Task: estimate the HSE06 hybrid DFT result for La2PbSnO6 (R3).
Answer: formation energy -2.47 eV per atom

Q: What does HSE06 hybrid DFT give for LiSbO3 (R-3c, rhombohedral)?
A: The formation energy is -1.72 eV per atom.

Q: What does MACE-MPA-0+D3(BJ) (machine-learned potential) give for Bi2RuTiO6 (R-3m, rhombohedral)?
A: The formation energy is -1.70 eV per atom.

Q: What does DFT (PBEsol) give for Pt5AlGe (P4/mmm, tetragonal)?
A: The formation energy is -0.57 eV per atom.

Task: estimate the DFT (PBEsol) result for MgSc2Se2S2 (C2, monoclinic).
Answer: formation energy -1.42 eV per atom

Q: What does MS2 give for Zr3InN (Pm-3m, cubic) (remark: doubtful: it includes the strain energy of another functional's geometry)?
A: The formation energy is -0.96 eV per atom.

Task: estimate the BLYP result for Ag3TlHfS4 (P-43m, cubic).
Answer: formation energy -0.75 eV per atom

Task: estimate the r2SCAN meta-GGA result for ZrCo2Ge3 (I4/mmm, tetragonal).
Answer: formation energy -0.37 eV per atom